Within DFT-PBEsol, the band of the antisymmetric Si-O stretch of O bonded to two Si (one mode per cell) at the reacting site after the step O-H* + Si(nPr)Cl3 → O-SiCl3* + C3H8 on Q³ α-cristobalite SiO₂(101) surface (4.9 SiOH nm⁻²) (1.6 nm² cell) (remark: not checked against measurements; the product may have lower forms; rough, from few k-points) is found to have an in-plane IR intensity per cell (x + y) of 14 km/mol.

The band of the symmetric N-H stretch of NH2 bonded to Hf (the lower in wavenumber of 2 such; one mode per cell) at the reacting site before the step N-HfCl(NH2)2* + NH3 → N-Hf(NH2)3* + HCl (earlier: HfCl4 binds at N-H and loses Cl as HCl, then NH3 replaces the grafted group's Cl with NH2, releasing HCl (twice)) on β-Si₃N₄(0001) with NH₂ and NH coverages of 6.0 and 6.0 nm⁻² (1.5 nm² cell) was studied in DFT-PBEsol (remark: not checked against measurements; rough, from few k-points), where its in-plane IR intensity per cell (x + y) equals 1.3 km/mol.

Within rev-vdW-DF2, the band of the O-H stretch of hydrogen-bonded OH bonded to Ga and In (the lower in wavenumber of 2 such; one mode per cell) at the reacting site after the step O-H* + WF6 → O-WF5* + HF on amorphous InGaZnO4 with 6.9 OH per nm² (1.2 nm² cell) (remark: not checked against measurements; one small patch, and a learned potential made the glass; the product may have lower forms) is found to have an infrared intensity per cell for polarization perpendicular to the surface of 12 km/mol.

The band of the Si-H stretch of SiH bonded to Ge and two Si (one mode per cell) at the reacting site after the step SiH3CH3(g) → SiH2CH3* + H* (at two bonded surface atoms (bare Ge and bare Ge)) on Si(110) covered with hydrogen except at the reacting site (1.3 nm² cell) was studied in r2SCAN+rVV10 (remark: not checked against measurements; the product may have lower forms), where its infrared intensity per cell for polarization perpendicular to the surface equals 8.4 km/mol.

The band of the bend of CH bonded to two C and Ru (mixed with the C-C stretch of CH bonded to two C and Ru; the 3rd highest in wavenumber of 6 such; 3 modes per cell) at the reacting site after the step RuCp2 → C10H9Ru* + H* (RuCp2 dissociates at a C-H bond of a ring) on clean (0001) surface of ruthenium (1.0 nm² cell) was studied in r2SCAN+rVV10 (remark: not checked against measurements; the product may have lower forms), where its infrared intensity per cell for polarization perpendicular to the surface equals 0.5 km/mol.

The band of the bend of OH bonded to two Hf (the 2nd highest in wavenumber of 4 such; one mode per cell) at the reacting site after the step O-H* + Si(nPr)Cl3 → O-Si(nPr)Cl2* + HCl on hydroxylated m-HfO₂(1̄11) with 2.3 terminal and 2.3 bridging OH groups per nm² (1.3 nm² cell) was studied in rev-vdW-DF2 (remark: not checked against measurements; the product may have lower forms), where its infrared intensity per cell for polarization perpendicular to the surface equals 0.7 km/mol.

Within rev-vdW-DF2, the band of the symmetric P-H stretch of PH2 bonded to Ge (one mode per cell) at the reacting site after the step PH3(g) → PH2* + H* (at the two atoms of one dimer (bare Ge and bare Ge)) on pristine Ge(001)(2×1) (2.6 nm² cell) (remark: not checked against measurements; the product may have lower forms) is found to have an infrared intensity per cell for polarization perpendicular to the surface of 0.2 km/mol.